First-principles data

ZnSiSe3 [I-42d, no. 122], wavelength: 355, thickness: 2000, diameter: 50, bias: 3, gap: HSE06, bands: semilocal / a photodiode's simulation (drift-diffusion, with HSE06's gap and AMSET on r2SCAN's bands) / photodiode f_3dB: 4.65 GHz / quantum efficiency under 355 nm illumination: 100 % / bandwidth-efficiency product: 4.65 GHz / photodiode saturation current density: 278.0 A/cm²
LuHfCN [R3m, no. 160] / DFT (r2SCAN) / density: 12.20 g/cm3 / cohesive energy Ec: 7.25 eV per atom / density of states at the Fermi energy: 0.08 per eV per atom
LiAsSe2 [R-3m, no. 166] / r2SCAN+rVV10 / formation energy: -0.58 eV per atom
K4Ca3LaMn8Sn4Sb4 [P4mm, no. 99] / DFT (r2SCAN) / bulk modulus B0: 33 GPa
ZnSiSb2 [I-42d], temperature: 300, mass of: Zn, mass: 200.0 / Boltzmann equation in r2SCAN, with Zn's mass set to 200 / orientation-averaged phonon thermal conductivity at 300 K from the Boltzmann transport equation using r²SCAN and a modified mass for one element: 7.78 W/m·K / r2SCAN Boltzmann-transport lattice thermal conductivity κl along the best-conducting direction at 300 K after mass substitution on one element: 7.82 W/m·K / lattice thermal conductivity along the least conductive direction at 300 K (BTE, r2SCAN, one element's atomic mass modified): 7.76 W/m·K / κL,max/κL,min at 300 K (r²SCAN, BTE, mass of one element modified): 1.01 / orientationally averaged lattice thermal conductivity κl at 300 K with monoisotopic elements and mass substitution on one species (Peierls–Boltzmann equation, r2SCAN): 8.18 W/m·K / average phonon linewidth-to-frequency ratio at 300 K from the r2SCAN Boltzmann transport equation with the mass of one element modified: 0.69 %
Sr2SiO4 [Pna2_1, no. 33] / hybrid DFT (HSE06) / calculated Eg (direct): 6.22 eV
BeAl2GeN4 [Pmn21] / DD-RSH-CAM with spin-orbit coupling / calculated electronic band gap: 6.02 eV
Ti5Be2B8 [Amm2, no. 38], spin-orbit: if heavy / phonons alone in r2SCAN, at 300 K / resistivity due to electron-phonon scattering at 300 K: 9.48 uOhm cm / electronic mean free path ℓ at T = 300 K from r²SCAN, with any spin–orbit coupling correction included: 16.0 nm